DFT results

rev-vdW-DF2 run on Si2Cl6* on N(CH3)2-precovered Si-terminated t-MoSi2(112) (3.2 N(CH3)2 per nm²), simulation cell of 1.24 nm² in the surface plane finished: Cl-Si bond length within the adsorbate = 2.05 Å, Si-Si bond length within the adsorbate = 2.34 Å